Simulation summary

Hf2GeSiO8 [I-4] by PBEsol -> formation energy -3.00 eV per atom
HfMoN2 [P-6m2, no. 187] by PBE -> formation energy -0.90 eV per atom
Al2InO6Sc [Imm2, no. 44] by PBE -> formation energy -2.65 eV per atom
In2Ga6Se5S3 [P3m1] by MACE-MPA-0+D3(BJ) (machine-learned potential) -> formation energy -0.59 eV per atom
Hf3AlN [Cmcm] by PBE (remark: doubtful: it includes the strain energy of another functional's geometry) -> formation energy -0.96 eV per atom
HfZr3TiN5 [R3m] by revTPSS (remark: doubtful: it includes the strain energy of another functional's geometry) -> formation energy -1.84 eV per atom
SnPb3Ge2Si2 [Fmm2] by r2SCAN+SOC (remark: doubtful: it includes the strain energy of another functional's geometry) -> formation energy 0.28 eV per atom
ordered ScAl0.5In0.5Si2O7 [C2, no. 5] by PBE (remark: doubtful: it includes the strain energy of another functional's geometry) -> formation energy -2.76 eV per atom
HfN4Si2 [I-42d, no. 122] by PBEsol -> formation energy -1.23 eV per atom
GaPb2Sn2 [P2/c, no. 13] by PBEsol -> formation energy 0.03 eV per atom
Mg2SSe5Zn4 [P3m1, no. 156] by PBEsol (remark: doubtful: it includes the strain energy of another functional's geometry) -> formation energy -0.84 eV per atom
MgO3Si [C2/m, no. 12] by LDA -> formation energy -3.11 eV per atom; vs experiment: MgO3Si (enstatite, Pbca): formation enthalpy -1545.6 kJ/mol (298 K, assessed for consistency with phase equilibria)
CdGeI6 [P312] by r2SCAN+D3(BJ) (remark: doubtful: it includes the strain energy of another functional's geometry) -> formation energy -0.58 eV per atom
GeSiTi [P2/c, no. 13] by r2SCAN -> formation energy -0.45 eV per atom
Hf2ZrCN [R3m] by PBE -> formation energy -1.15 eV per atom
Al2In2P2AsSb [Pm] by PET-OMat-S+D3(BJ) (machine-learned potential) -> formation energy -0.21 eV per atom